Calculated properties

amorphous InGaZnO4, O atom (neighbours Ga at 1.88 Å (which has 4 O), Ga at 1.90 Å (4 O), In at 2.12 Å (5 O); 2.72 Å from the defect) at an O vacancy (charge +1; the missing O was bonded to 2 In and 2 Ga; nearest metals In at 2.0 Å, Ga at 2.1 Å, Ga at 2.3 Å, In at 2.6 Å and Zn at 2.9 Å)
functional: r2SCAN
remark: a learned potential made the glass; it may ionize in a larger cell; this form is never the stable one in HSE06
Ns↑ − Ns↓ in the atom's PAW sphere: 0.014 electrons
on-site p spin magnetisation within the PAW radius: 0.065 electrons